Relaxed structures from a DFT study of Ir on Ga's site in InGaZnO4 (P2/m); Ga and Zn ordered in rows

They can include metastable forms, forms that only their symmetry keeps from distorting, and reference structures, such as a clean host or a free molecule. Many lattices were held, and may come from another functional. Learned potentials proposed many of the starting structures, and made any amorphous part.

A supercell with the defect (23 Ga, 24 In, 1 Ir, 96 O and 24 Zn atoms), relaxed in HSE06:
168
Lattice="-6.6269 -7.6318 8.5523 -6.6422 7.5823 -8.6074 -3.3892 -9.5682 -8.6349" pbc="T T T"
O -9.914 -2.251 -14.962
O -13.356 -5.816 -12.811
O -6.685 -5.795 -12.774
O -8.332 -2.967 -12.769
O -10.048 -0.175 -12.781
O -10.003 -5.784 -12.668
O -11.657 -2.951 -12.68
O -8.333 2.811 -12.67
In -11.684 -4.856 -11.673
In -8.348 -4.848 -11.652
In -6.691 -1.961 -11.685
In -8.362 0.873 -11.706
In -10.012 -2.012 -11.646
O -11.719 -6.77 -10.673
O -6.713 -3.875 -10.67
O -8.36 -1.03 -10.68
O -8.355 -6.739 -10.536
O -10.013 -3.898 -10.546
Zn -11.7 -6.746 -8.686
Zn -6.69 -3.83 -8.688
Zn -8.343 -0.999 -8.697
Ga -13.358 -9.628 -8.645
Ga -6.705 -9.585 -8.606
Ga -8.364 -6.728 -8.593
Zn -5.032 -6.668 -8.646
Ga -10.023 -3.881 -8.603
Ga -5.038 -0.978 -8.626
Ga -6.684 1.845 -8.618
Ga -8.334 4.673 -8.596
O -13.437 -7.736 -8.386
O -6.741 -7.697 -8.387
O -8.401 -4.841 -8.407
O -4.973 -4.715 -8.367
O -10.059 -1.995 -8.427
O -6.713 3.72 -8.401
O -9.974 -7.65 -8.309
O -11.63 -4.801 -8.319
O -6.631 -1.892 -8.304
O -8.282 0.934 -8.297
O -15.179 -6.665 -6.55
O -13.379 -9.647 -6.482
O -6.725 -9.588 -6.459
O -8.384 -6.741 -6.464
O -10.049 -3.893 -6.466
O -3.408 -3.765 -6.459
O -11.69 -1.043 -6.463
O -9.949 -9.549 -6.37
O -11.637 -6.705 -6.378
O -4.931 -6.488 -6.382
O -13.269 -3.845 -6.371
O -5.056 -0.986 -6.435
O -6.7 1.829 -6.429
O -8.356 4.641 -6.429
O -6.617 -3.771 -6.343
O -8.272 -0.956 -6.333
O -9.918 1.874 -6.327
O -4.889 4.681 -6.296
Ga -8.332 -10.514 -6.17
Ir -3.424 -7.877 -6.223
Ga -10 -7.661 -6.182
Ga -11.655 -4.821 -6.177
Ga -14.892 -10.668 -6.138
Zn -11.657 -10.547 -6.102
Zn -13.421 -7.681 -6.146
Zn -6.616 -7.616 -6.109
Zn -8.324 -4.797 -6.083
Ga -4.984 -4.675 -6.104
Zn -9.983 -1.955 -6.07
Ga -6.653 -1.9 -6.129
Ga -8.3 0.92 -6.126
Zn -5.085 -10.593 -6.047
Zn -3.346 -1.86 -6.026
Zn -4.994 0.936 -6.022
Zn -6.638 3.755 -6.023
O -8.341 -10.529 -4.234
O -13.326 -7.672 -4.165
O -10.006 -7.666 -4.245
O -11.653 -4.822 -4.238
O -5.004 -4.753 -4.17
O -13.295 -1.976 -4.223
O -6.654 -1.922 -4.183
O -8.304 0.918 -4.18
O -9.991 -13.387 -4.101
O -11.643 -10.534 -4.12
O -6.646 -7.641 -4.123
O -8.295 -4.78 -4.098
O -9.948 -1.938 -4.084
O -11.602 0.906 -4.076
O -3.321 -1.903 -4.04
O -4.96 0.949 -4.034
In -11.66 -12.445 -3.089
In -8.354 -12.432 -3.093
In -9.999 -9.568 -3.132
In -6.681 -9.566 -3.109
In -11.665 -6.725 -3.142
In -8.328 -6.706 -3.126
In -5.017 -6.708 -3.101
In -13.303 -3.883 -3.116
In -9.977 -3.864 -3.103
In -6.66 -3.833 -3.063
In -11.623 -1.018 -3.089
In -8.307 -0.988 -3.069
In -9.965 1.855 -3.066
In -3.348 -3.829 -3.037
In -4.99 -0.969 -3.042
In -1.673 -0.974 -3.046
In -6.641 1.873 -3.037
In -3.308 1.885 -3.017
O -11.675 -14.369 -2.087
O -6.714 -11.484 -2.094
O -8.351 -8.618 -2.127
O -10.008 -5.786 -2.124
O -3.377 -5.777 -2.085
O -11.654 -2.944 -2.109
O -8.377 -14.353 -1.96
O -9.988 -11.452 -2.016
O -11.664 -8.614 -2.022
O -5.036 -8.614 -1.956
O -13.314 -5.791 -2.012
O -6.662 -5.753 -1.975
O -8.314 -2.893 -1.961
O -5.019 -2.882 -2.047
O -9.954 -0.034 -1.951
O -6.667 -0.04 -2.047
O -1.676 -2.885 -1.932
O -3.314 -0.011 -1.91
Zn -6.695 -11.464 -0.111
Ga -10.011 -11.434 -0.071
Zn -8.323 -8.598 -0.14
Zn -9.968 -5.775 -0.139
Zn -3.349 -5.754 -0.096
Zn -11.604 -2.959 -0.122
Zn -4.988 -2.878 -0.063
Zn -13.25 -0.187 -0.131
Zn -6.634 -0.025 -0.063
Ga -8.409 -14.331 -0.03
Ga -5.034 -8.611 -0.021
Ga -6.669 -5.753 -0.032
Ga -8.316 -2.907 -0.017
O -8.42 -12.434 0.12
O -10.048 -9.554 0.114
O -11.695 -6.737 0.138
O -5.065 -6.731 0.185
O -6.704 -3.876 0.18
O -8.35 -1.024 0.196
O -1.733 -1.035 0.218
O -9.985 -15.389 0.273
O -6.635 -9.528 0.288
O -8.262 -6.675 0.276
O -9.895 -3.853 0.273
O -3.292 -3.824 0.3
O -11.523 -1.036 0.254
O -4.921 -0.937 0.328
O -8.333 -2.923 2.148
O -6.686 -5.763 2.152
O -8.247 -8.559 2.252
O -9.89 -5.744 2.253
O -4.909 -2.839 2.267
Ga -6.647 -9.546 2.441
Zn -8.377 -12.35 2.515
Ga -8.275 -6.69 2.455
Zn -4.991 -6.694 2.542
Ga -9.902 -3.881 2.468
Zn -6.625 -3.83 2.549
Ga -3.318 -3.837 2.486
O -8.292 -6.695 4.403
In -6.634 -5.741 5.526
O -6.653 -7.675 6.509
